According to r2SCAN-D4//ωB97X-D3(BJ), the gas-phase ion-pair formation e⁻ + MnBr(CO)5 → MnBr(CO)4⁻ + CO⁺ + e⁻ (remark: not checked against measurements) has a thermodynamic threshold energy at 0 K of 12.52 eV. At the PBEsol on r2SCAN+rVV10 geometries level, N-for-O substitution at the (010)-plane 180° ferroelectric domain wall in o-phase (Pca2_1) Hf0.5Zr0.5O2 (with the tetragonal pattern kept and the polar layers in register, cations ordered in planes that alternate along c, charge -1, defect at (0.25, 0.75, 0.25) of the non-polar parent's cell, 3-fold O site, one defect per 53 Å² of wall, wall moving with oxygen staying in its cation tetrahedron) (remark: not checked against measurements; the wall slides freely from some places; uncorrected for its images' field, which can attract the wall) shows an overall barrier to wall passage through the defect, lower-barrier direction of 0.400 eV and an overall energy barrier for the domain wall to pass the defect, harder direction of 0.423 eV. At the optB88-vdW//rev-vdW-DF2 level, the reaction CH2CHCHCH2* → CH2CHCHCH* + H* on Ru(0001) (remark: the same calculation in rev-vdW-DF2 missed its lab check) shows a transition-state energy relative to the adsorbed reactant of 0.37 eV and a TS energy vs. gas-phase reactant of -1.90 eV. At the HSE06 (partly with r2SCAN force constants) + T-matrix and Boltzmann transport level, interstitial H in wurtzite GaN (P63mc) (charge +1, no free-carrier scattering, 1e20 defects/cm³) (remark: the same calculation in r2SCAN missed its lab check on dopants that give free carriers; the defect's scattering is probably a little low; rough, as an atom is too loosely held to be harmonic) shows an average phonon-defect scattering rate at 1 THz due to force-constant changes only of 0.63 ns⁻¹, an average phonon-defect scattering rate at 1.5 THz due to force-constant changes only of 4.7 ns⁻¹, an average phonon-defect scattering rate at 2 THz due to force-constant changes only of 28 ns⁻¹, an average phonon-defect scattering rate at 3 THz due to force-constant changes only of 180 ns⁻¹, an average phonon-defect scattering rate at 4 THz due to force-constant changes only of 76 ns⁻¹ and an average phonon-defect scattering rate at 6 THz due to force-constant changes only of 57 ns⁻¹. According to optB88-vdW//rev-vdW-DF2, OH* dissociation to H* and O* on the Si-terminated NbSi2(10-12) surface (remark: the same calculation in rev-vdW-DF2 missed its lab check) has a transition-state energy relative to the adsorbed reactant of 0.90 eV. According to rev-vdW-DF2//r2SCAN+rVV10, the ligand transfer F* + Hhfac → hfac* + HF, which hands hfac to a top Zn atom (originally bonded to 4 F and 1 O) on fluorinated hexagonal wurtzite (P6_3mc) ZnO(10-10) with 11.9 F/nm² (1.34 nm² cell) (remark: not checked against measurements; the surface is metastable, as it has a lower form) has an adsorption energy before reaction (negative if bound) of -0.58 eV, an overall reaction energy, separated reactants to separated products of -0.09 eV, a final-state energy before desorption, relative to the separated reactants of -0.38 eV and an energy change on desorption of the gaseous product of 0.29 eV. At the r2SCAN+rVV10 level, the etch step F2(g) → F (on a further Si and a further Si) + F (on the site's neighbour Si), with the surface's Si-Si parted (the first reaction of F2 near the Si-Si dimer bond of (*O)2(*SiF)SiF; O inserted in two of its back bonds) on dimerized Si(100)-(2×1) with one terminal Si-F bond per dimer atom (1.18 nm² cell) (remark: not checked against measurements) shows a reactant adsorption energy (negative if bound) of -0.17 eV and a relative energy of the product (separated reactants = 0) of -6.67 eV. According to transition-state theory with Eckart tunneling on r2SCAN-D4//ωB97X-D3(BJ), the gas-phase reaction Hf(CH3O)3Cp + cyclo[OSiH2OSiH2] → Hf(OSiH2OSiH2OCH3)(CH3O)2Cp (second reactant: a molecular model of a siloxane ring of two Si; surface modeled: silica) (remark: not checked against measurements; in ωB97M-V at 300 °C it's limited by collisions, so only an upper bound; overstated, as the saddle lies below the reactants) has a log10(k_∞/cm³ molecule⁻¹ s⁻¹) at 100 °C of -9.6, a log10(k_∞/cm³ molecule⁻¹ s⁻¹) at 200 °C of -9.5, a log10(k_∞/cm³ molecule⁻¹ s⁻¹) at 300 °C of -9.5 and a log10(k_∞/cm³ molecule⁻¹ s⁻¹) at 400 °C of -9.5. At the ωB97M-V//ωB97X-D3(BJ) level, the gas-phase dissociative ionization e⁻ + Sn(iPr)(NMe2) → Sn(NMe2) + iPr⁺ + 2 e⁻ (remark: not checked against measurements) shows a thermodynamic threshold energy at 0 K of 9.31 eV. According to ωB97M-V//ωB97X-D3(BJ), the gas-phase dissociative ionization e⁻ + GaMe(SiMe3) → Ga(SiMe3) + CH3⁺ + 2 e⁻ (remark: not checked against measurements) has a thermodynamic threshold energy at 0 K of 11.53 eV. According to PBEsol on rescaled r2SCAN geometries, an unsupported Ø 0.59 nm nanowire with [100] axial orientation, made of AlIr (No. 221) (6 atoms per repeat, as Al3Ir3) (remark: not checked against measurements) has an excess energy with respect to bulk at 0 K of 1.641 eV/atom and an effective surface energy γ_eff at 0 K (excess energy per nominal area) of 2.87 J m-2. According to DD-RSH-CAM, Cd on C's site in 4H-SiC (P63mc) (on the 2b site with 4 Si neighbours at a mean 1.88 Å) has a shortest Cd–Si separation, defect charge +1 of 2.27 Å, a cadmium displacement from the lattice site in the +1 charge state of 0.11 Å, a shortest Cd–Si separation, defect charge 0 of 2.27 Å, a cadmium displacement from the lattice site in the 0 charge state of 0.08 Å, a shortest Cd–Si separation, defect charge -1 of 2.26 Å and a cadmium displacement from the lattice site in the -1 charge state of 0.06 Å. At the RPBE level, the Σ37 (610)[001] symmetric tilt grain boundary in fcc Ag (remark: the same calculation in r2SCAN missed its lab check) shows an interfacial energy of the grain boundary of 0.418 J m-2. At the HSE06 (relaxed in HSE06) level, the N_O defect in amorphous InGaZnO4 with a low mass density of 5.24 g cm⁻³ (at an O site originally bonded to Ga at 1.82 Å, In at 2.15 Å, In at 2.19 Å, Fermi level at the conduction band minimum, against ½N2 and ½O2) (remark: a learned potential made the glass; not checked against measurements, and a related check on crystals missed; one site in one model) shows a formation energy of the defect in the +1 charge state of 6.24 eV, a formation energy of the defect in the 0 charge state of 4.80 eV and a formation energy of the defect in the -1 charge state of 4.33 eV. According to ωB97M-V//ωB97X-D3(BJ), gaseous MoCl2Br (name: bromodichloromolybdenum) has a Mo 4d contribution to the orbital from which the electron is removed in vertical ionisation of 66 %, a Br 4p contribution to the orbital from which the electron is removed in vertical ionisation of 24 %, a Cl 3p contribution to the orbital from which the electron is removed in vertical ionisation of 8 % and an RMS radius of the orbital vacated by vertical ionization of 1.7 Å. According to rev-vdW-DF2//r2SCAN+rVV10, adsorbed SiH4 on clean anatase-TiO2(001) (coverage 0.78 per nm², reacted: split into SiH3 (on O) and H (on Ti), 1 Si-H bond opened) (remark: not checked against measurements; the real surface's reconstruction is left out; other products may be lower) has a ΔE_ads, reactive, from the gas phase (exothermic < 0) of -1.17 eV. According to r2SCAN+rVV10, a Pca2_1 HfO2 (011) slab in vacuum (6 cation layers) (polar axis c, with 1 × (OH⁻ added on the positive face and H⁺ added on the negative face) per 37 Å² cell) (remark: not checked against measurements) has a d_1,2 (cation layers numbered from the P+ surface) of 1.378 Å, a d_2,3 (cation layers numbered from the P+ surface) of 1.979 Å, a d_3,4 (cation layers numbered from the P+ surface) of 1.707 Å, a d_4,5 (cation layers numbered from the P+ surface) of 1.884 Å and a d_5,6 (cation layers numbered from the P+ surface) of 1.592 Å. According to r2SCAN+rVV10, GeH4/fluorinated β-Ga2O3(010) (F_t 2.9 nm⁻², F_br 8.7 nm⁻²) (coverage 0.73 per nm², intact) (remark: the surface is metastable, as it has a lower form) has a surface preparation energy (distortion to the adsorption geometry) of 0.21 eV, an adsorbate distortion energy of 0.10 eV, an interaction energy of the deformed adsorbate and surface of -0.97 eV, an adsorption energy contribution from nonlocal vdW correlation of -0.18 eV, a change in zero-point vibrational energy on adsorption of 0.06 eV and a highest harmonic ν̃ of the adsorbate of 2237 cm⁻¹. According to r2SCAN meta-GGA, amorphous indium tungsten oxide (In:W = 14:1 in atomic ratio) with interstitial hydrogen (charge +1, as a hydroxyl whose O is bonded to In at 2.24 Å, In at 2.27 Å, In at 2.28 Å, with the next O 1.76 Å from H) (remark: a learned potential made the glass; this method's wavenumbers just missed their lab check) has a harmonic O–H stretch wavenumber of 3177 cm⁻¹, a R_O-H of 0.994 Å and a QTAIM charge of H of 0.63 e. At the transition-state theory on r2SCAN+rVV10 level, the reaction Mo(MeCp)(CO)2(NO) → Mo(MeCp)(CO)(NO)* + CO (Mo(MeCp)(CO)2(NO) = dicarbonyl(methylcyclopentadienyl)(nitrosyl)molybdenum) on amorphous SiO2 with 4.1 OH per nm² (1.45 nm² cell, gas at 10 Pa) (remark: this method missed its lab check on sticking probabilities; a lower path may exist; one patch of a glass that a learned potential made; the slab has a lower form; with estimated vibrations) shows a lg(A/s⁻¹) for the forward reaction of the adsorbed reactant, T = 250 °C of 13.3 and a log10 of the surface reaction rate constant relative to the adsorbed state, k in s⁻¹, T = 250 °C of -5.2. According to DFT-LDA, orthorhombic antipolar ZrO2 (space group No. 61, Pbca) containing cerium on 6.25% of its cation sites (stress-free, one quasi-random Zr30Ce2O64 cell) has a smallest of the three pseudocubic lattice parameters of 5.017 Å, an intermediate pseudocubic lattice parameter of 5.057 Å and a largest pseudocubic lattice parameter of 5.226 Å. According to PBEsol (partly with r2SCAN force constants) + T-matrix and Boltzmann transport, a C_Al center in zinc-blende aluminum phosphide (No. 216) (charge +1, no free-carrier scattering, 1e20 defects/cm³) (remark: the same calculation in r2SCAN missed its lab check on dopants that give free carriers; the defect's scattering is probably a little low) has a drop in κ_lat at T = 300 K of 34 % and an excess thermal resistivity at 300 K of 6.4 m K/kW. At the r2SCAN meta-GGA level, a Co_La center in A-type lanthanum oxide (in its lowest form at each charge) (remark: not checked against measurements) shows a transition level ε(-/2-) measured from the VBM of 3.15 eV, a pressure coefficient of the energy separation from the VBM up to the (-1/-2) level of 42 meV/GPa and a pressure coefficient of E_C − ε(-1/-2) of -40 meV/GPa. At the DFT (PBEsol) level, antipolar orthorhombic Pbca ZrO2 with a gadolinium cation fraction of 6.25% and a compensating oxygen-vacancy concentration of 1.56% of O sites (clamped to the polar phase's (111) plane at +1% biaxial strain, in its own lowest orientation, one quasi-random Zr30Gd2O63 cell) (remark: not checked against measurements) shows an energy difference from the polar Pca2_1 film, E − E_film(Pca2_1) of -5.0 meV per formula unit. According to PBE0-D3(BJ)/SMD//B3LYP-D4, the aqueous cleavage of the In-O bond of In(OH)2(H2O)-OGa(OH)2(H2O) (a cluster model of an oxide of In, Ga, Zn or Sn, such as IGZO or ITO) by HF (3 further explicit waters, etchant at 1 mol/L, a path on which the metal first binds the new group) (remark: this method missed its lab check; the change with temperature is unreliable; the metal has fewer neighbors than in many solids, so may react far more easily than its film; the metal may hold too few waters; ωB97M-V's barriers on metals are below measured ones; forms with a further bridge, which can be much lower, were left out) has a decadic logarithm of the Eyring–Polanyi rate per bond in s⁻¹ at 80 °C with etchant at 1 mol dm⁻³ of 6.8. According to LDA + Landauer transport, Ru-doped Σ5 (310)[001] symmetric tilt grain boundary in fcc Cu (substituting for Cu, 4.95 solute atoms per nm²) (remark: the same calculation in r2SCAN missed its lab check on pure metals' clean boundaries; what a magnetic solute adds depends strongly on the functional; the functionals differ on the solute's moment; may not be converged; its magnetic state is unsure) has a solute contribution to the specific grain boundary resistance of 0.477 fΩ m², a resistance-area product of 0.625 fΩ m², an average reflection probability R of 41.7 % and a Landauer G/A of 0.6680 ×10¹⁵ S/m². At the scalar-relativistic r2SCAN level, an isolated pair of neutral Cr and Ba atoms (lowest electronic state found, relative to the separate atoms) (remark: not checked against measurements) shows an E_int at R = 2.2 Å of 0.768 eV, an E_int at R = 2.4 Å of 0.153 eV, an E_int at R = 2.6 Å of -0.161 eV and an E_int at R = 2.8 Å of -0.410 eV. According to rev-vdW-DF2//r2SCAN+rVV10, the reaction [C5H7O2]* + WF6 → F* + [C5H7O2]WF5 at a full inhibitor layer of acetylacetone (enol) (bound by Hacac + NH2* → C5H7O2* + NH3; 3.4 per nm²) on a-Si3N4 with 4.3 NH2/nm² and 4.3 NH/nm² (1.16 nm² cell) (remark: not checked against measurements; its edge-sharing tetrahedra may be unusually reactive; one patch of a glass that a learned potential made; the slab has a lower form) has an energy of the adsorbed products relative to the separated reactants of -0.54 eV and an overall reaction energy, separated reactants to separated products of -0.17 eV. According to r2SCAN + T-matrix and Boltzmann transport, a Mg_i center in c-boron arsenide (charge +2, no free-carrier scattering, 1e20 defects/cm³) (remark: this method missed its lab check on dopants that give free carriers) has a lattice thermal conductivity κ_L at 300 K with the defect modeled as a massless force-constant perturbation of 183 W/(m K). According to PBEsol ΔSCF on r2SCAN+rVV10 geometries, a surface O atom (bonded to 2 Al, and to Al of the adsorbate; level with the adsorbate-free surface's top heavy atom; one of 2 alike) beside the adsorbed product of the step O-H* + O-AlMeCl* → (O)2AlCl* + CH4 (earlier: AlMe2Cl monomer binds at O-H and loses Me as CH4) on hydroxylated alpha-phase Al2O3 (0001) with 15.3 × 10¹⁴ bridging OH groups per cm² (coverage 0.73 per nm²) (remark: its lab check passed, but had no case like this; the product may have lower forms) has an O 1s core-level binding energy (CLBE, from the surface's pre-adsorption vacuum level, aligned to one measured peak) of 534.32 eV and an E_B(O 1s) − E_B(substrate O 1s) of -0.02 eV. At the HISS level, amorphous indium zinc oxide (In:Zn = 1:3 in atomic ratio) with interstitial oxygen (at a site where it rests at charge 0 as a peroxide ion, with O bonded to Zn at 2.06 Å, Zn at 2.06 Å, In at 2.40 Å, and O bonded to Zn at 1.96 Å, Zn at 2.16 Å, Zn at 2.24 Å) (remark: a learned potential made the glass; not checked against measurements, and a related check on crystals missed; a single hole may be bound too weakly; one site in one model; a lower form of another sort isn't counted) shows a transition level ε(0/-) measured down from the CBM of 0.03 eV and a transition level ε(0/-) measured from the VBM of 2.99 eV. According to r2SCAN meta-GGA, lithium tantalate (No. 161) (LiNbO3-type structure, in tension along [10-11], other stresses relaxed) (remark: past the first instability in r2SCAN) has an E_strain at tensile strain ε = 15% of 103.9 meV per atom, an E_strain at tensile strain ε = 17.5% of 128.4 meV per atom, an E_strain at tensile strain ε = 18.9% of 142.7 meV per atom, an E_strain at tensile strain ε = 20% of 153.4 meV per atom, an E_strain at tensile strain ε = 21.2% of 165.7 meV per atom and an E_strain at tensile strain ε = 22.5% of 177.6 meV per atom.